Calculated properties

ordered In0.375Ga0.625As in R3m, R3m ordered phase, 25% dissimilar pairs; PET-OMAD-S (machine-learned potential); energy per atom referenced to the R3m-ordered phase with 38% unlike pairs -0.072 meV per atom
ordered Ga0.625Al0.375As in R3m, R3m ordered phase, 12% dissimilar pairs; GFN1-xTB (tight binding) (remark: doubtful: it includes the strain energy of another functional's geometry); energy per atom referenced to the R3m-ordered phase with 38% unlike pairs 12.78 meV per atom